Calculated properties

At the HSE06+D3 level, BiZnPTe [R$\bar{3}$m] (biaxially strained by +0.5% in the (0001) plane) shows a volume of 25.9 Å³/atom.

At the HSE06 level, chalcopyrite ZnSiP2 [I-42d] shows a mean electron effective mass of 0.33 m_e. Measurements on it find an electron mass of 0.4 m_e (single crystal).

At the PBEsol level, InSe [I4/mmm] shows a lattice constant a of 4.132 Å, a lattice constant c of 11.37 Å, a density of 6.627 g/cm³ and a mean distance to the nearest neighbour of 2.655 Å. As measured, InSe (phase not stated) has a density of 5.55 g/cm³.

According to optB86b-vdW, TiPd$_{7}$ [Fm$\bar{3}$m] (P = 3 GPa) has a density of states within about 0.2 eV of the Fermi level of 1.089 states/eV per atom.

According to HSE06, Y$_{2}$O$_{3}$ [Pbca] has a calculated band gap of 6.10 eV. Experiment gives Y2O3 (Ia-3) a band gap of 5.6 eV (approximate).

At the rVV10 level, Mo$_{3}$Se$_{4}$ [R$\bar{3}$m] (remark: not the ground state) shows a formation energy of 0.17 eV/atom.

According to LDA, Ge$_{4}$SSe$_{2}$Te [R3m] (remark: doubtful: it relaxed to a cell whose proportions differ from the given one's by over 8%) has a mean electron effective mass of 0.11 m_e.

According to optB88-vdW, Ag$_{3}$AsSe$_{3}$ [R3c] has a calculated band gap of 0.81 eV.

According to PBEsol, Ti$_{5}$Ge$_{3}$C [P6$_{3}$/mcm] has a density of states within about 0.4 eV of the Fermi level of 0.599 states/eV per atom.

At the r²SCAN level, Cu$_{4}$In$_{2}$Al$_{2}$S$_{6}$TeSe [P1] (P = 2 GPa) shows a hole mass (harmonic mean over directions) of 0.481 m_e.

At the PBEsol level, HfAl$_{2}$F$_{8}$ [C2/m] (biaxially strained by -2% in the (010) plane) (remark: doubtful) shows a mean electron effective mass of 4.26 m_e.

According to LDA, Zr6RuSi2 [P-62m] (on the lattice of Zr6RuGa2) has a density of states within about 0.2 eV of the Fermi level of 0.979 states/eV per atom.

According to WC, YCo$_{2}$NiGa$_{4}$ [R$\bar{3}$m] (remark: doubtful: it includes the strain energy of another functional's geometry) has a formation energy of -0.43 eV/atom.

According to PBEsol, CdSnZn$_{2}$Te$_{4}$ [I$\bar{4}$] (remark: doubtful: the gap is so narrow that the bands may be inverted) has a hole mass (harmonic mean over directions) of 0.463 m_e.

At the PBEsol level, Pd$_{3}$Ag$_{2}$ [P4/mmm] (biaxially strained by -1% in the (001) plane) shows a calculated band gap of 0.00 eV.

According to SevenNet-0 (machine-learned potential), Hf$_{6}$ZnBi$_{2}$ [P$\bar{6}$2m] has a volume of 22.3 Å³/atom.

According to SevenNet-0 (machine-learned potential), SiF$_{2}$O$_{3}$S$_{2}$ [P3$_{1}$21] (remark: doubtful: it includes the strain energy of another functional's geometry) has a formation energy of -1.32 eV/atom.

At the HSE06 level, ordered Cd$_{0.8}$Mg$_{0.2}$Se [I$\bar{4}$] shows a mean electron effective mass of 0.14 m_e.

At the PBEsol level, Mn$_{3}$Co [I4/mmm] shows a formation energy of -0.02 eV/atom.

At the PET-MAD-S 1.6 (machine-learned potential) level, Cd2Sn2SeS3 [I4/mmm] shows an elastic constant C44 of 21.15 GPa, a Poisson's ratio (Hill average) of 0.300, a longitudinal speed of sound in a polycrystal of 4.100 km/s, a transverse speed of sound in a polycrystal of 2.190 km/s and an elastic Debye temperature of 255.9 K.

At the r2SCAN+D3(BJ) level, HfSnSe$_{2}$Te$_{2}$ [Pm] (biaxially strained by -1% in the (001) plane) shows a lattice constant a of 6.918 Å, a lattice constant b of 3.790 Å, a lattice constant c of 13.31 Å, a density of 6.758 g/cm³, a mean distance to the nearest neighbour of 2.748 Å and a shortest distance from Se to its first shell of neighbours of 2.584 Å.

At the SevenNet-0+D3(BJ) (machine-learned potential) level, C$_{5}$H$_{4}$Cl$_{2}$OS$_{2}$ [C2/c] (remark: without LO-TO splitting) shows a highest zone-center phonon frequency of 3165 cm-1.

According to vdW-DF3-opt2, C$_{12}$H$_{12}$Cl$_{4}$N$_{2}$Pd [P$\bar{1}$] has a calculated band gap of 1.16 eV.

At the PET-OMat-S (machine-learned potential) level, SrEu$_{3}$Mg$_{4}$ [P4/mmm] shows an elastic constant C44 of 24.37 GPa, a Poisson's ratio (Hill average) of 0.225, a longitudinal speed of sound in a polycrystal of 3.156 km/s, a transverse speed of sound in a polycrystal of 1.881 km/s and an elastic Debye temperature of 193.0 K.